First-principles data

1. pyrite-type GeN2 in Pa-3, +1% biaxial strain in the (001) plane: SevenNet-l3i5+D3(BJ) (machine-learned potential) energy relative to the unstrained cell 2.830 meV/atom, mean in-plane stress, positive in tension 5.007 GPa
2. 2H-AlCuO$_2$, -4.5% [1$\bar{1}$00] uniaxial strain, lateral dimensions fixed: DFT-LDA energy relative to the unstrained cell 21.87 meV/atom, uniaxial stress, positive in tension -16.30 GPa
3. IrAuS$_2$ in R$\bar{3}$m, rhombohedral, uniaxial strain ∥ [0001]: -2%: DFT (r2SCAN) energy relative to the unstrained cell 6.429 meV/atom, uniaxial stress, positive in tension -5.342 GPa
4. Ti2GaGe3 in Amm2, +1.6% biaxial strain in the (001) plane: HSEsol energy relative to the unstrained cell 7.694 meV/atom, mean in-plane stress, positive in tension 4.875 GPa
5. ceria (CeO2) in Fm-3m, +1.5% shear strain between [001] and [110]: DFT (r2SCAN) energy relative to the unstrained cell 0.522 meV/atom, shear stress 0.828 GPa
6. geikielite (MgTiO3) in R-3, +3% biaxial strain in the (11-20) plane: DFT-LDA energy relative to the unstrained cell 16.89 meV/atom, mean in-plane stress, positive in tension 8.709 GPa
7. AlN in P4$_2$/mnm, tetragonal, uniaxial strain ∥ [110]: +3%: PBEsol+D3(BJ) energy relative to the unstrained cell 8.718 meV/atom, uniaxial stress, positive in tension 8.660 GPa
8. Zn3MoO6 in R3, -1% biaxial strain in the (0001) plane: DFT (r2SCAN) energy relative to the unstrained cell 1.982 meV/atom, mean in-plane stress, positive in tension -2.995 GPa
9. AlAgTe$_2$ in I$\bar{4}$2d, tetragonal, +1.6% equibiaxial strain in (110), other strain components zero: DFT (r2SCAN) energy relative to the unstrained cell 5.078 meV/atom, mean in-plane stress, positive in tension 1.598 GPa
10. L12 Pd$_3$Fe in Pm$\bar{3}$m, cubic, +4.5% equibiaxial strain in (110), other strain components zero: SevenNet-l3i5 (machine-learned potential) energy relative to the unstrained cell 77.00 meV/atom, mean in-plane stress, positive in tension 17.42 GPa
11. SnCdAg$_2$S$_4$ in Pm, monoclinic, uniaxial strain ∥ [100]: +4.5%: PET-OMat-S (machine-learned potential) energy relative to the unstrained cell 8.829 meV/atom, uniaxial stress, positive in tension 2.506 GPa
12. MoNiAl2 in Fm-3m, +1% biaxial strain in the (001) plane: EAM (force field) energy relative to the unstrained cell -1.216 meV/atom, mean in-plane stress, positive in tension -1.183 GPa
13. Na3HF2 in Immm, +1.6% uniaxial strain along [001]: DFT (r2SCAN) energy relative to the unstrained cell 0.678 meV/atom, uniaxial stress, positive in tension 1.076 GPa
14. Lu$_2$SrS$_2$H$_4$ in I4/mmm, tetragonal, uniaxial strain ∥ [100]: -0.5%: DFT (r2SCAN) energy relative to the unstrained cell 0.165 meV/atom, uniaxial stress, positive in tension -0.736 GPa
15. ordered Cd$_{0.8}$Zn$_{0.2}$Se$_{0.2}$Te$_{0.8}$ in I$\bar{4}$m2, tetragonal, -2.25% equibiaxial strain in (001), other strain components zero: DFT (PBEsol) energy relative to the unstrained cell 10.15 meV/atom, mean in-plane stress, positive in tension -2.403 GPa
16. Al$_3$AsSb$_2$ in P3m1, trigonal, -1.6% equibiaxial strain in (0001): DFT (PBEsol) energy relative to the unstrained cell 5.597 meV/atom, mean in-plane stress, positive in tension -2.075 GPa
17. w-BAs, uniaxial strain ∥ [0001]: -3%: WC energy relative to the unstrained cell 15.22 meV/atom, uniaxial stress, positive in tension -12.13 GPa
18. WC-type NbN, -1% equibiaxial strain in (10$\bar{1}$0): PET-OMat-S (machine-learned potential) energy relative to the unstrained cell 5.138 meV/atom, mean in-plane stress, positive in tension -7.492 GPa
19. RbLiGeF6 in P312, +3.6% shear strain between [0001] and [1-100]: PET-MAD-S 1.6 (machine-learned potential) energy relative to the unstrained cell 1.015 meV/atom, shear stress 0.589 GPa
20. AgHSe in Aem2, orthorhombic, +3% equibiaxial strain in (100): DFT-LDA energy relative to the unstrained cell 3.248 meV/atom, mean in-plane stress, positive in tension 0.870 GPa
21. ordered Ga$_{0.6}$Al$_{0.4}$P$_{0.6}$Sb$_{0.4}$ in Imm2, orthorhombic, -3% equibiaxial strain in (001): DFT (r2SCAN) energy relative to the unstrained cell 16.96 meV/atom, mean in-plane stress, positive in tension -4.006 GPa
22. SnGe4Se4Te in R3m, -1.5% biaxial strain in the (0001) plane: hybrid DFT (HSE06) energy relative to the unstrained cell 3.030 meV/atom, mean in-plane stress, positive in tension -1.273 GPa
23. CsClF$_6$ in R$\bar{3}$, rhombohedral, +0.8% equibiaxial strain in (0001): SevenNet-l3i5 (machine-learned potential) energy relative to the unstrained cell 0.127 meV/atom, mean in-plane stress, positive in tension 0.136 GPa
24. rhombohedral Al4C3 in R-3m, +2% uniaxial strain along [11-20]: DFT (r2SCAN) energy relative to the unstrained cell 4.115 meV/atom, uniaxial stress, positive in tension 5.758 GPa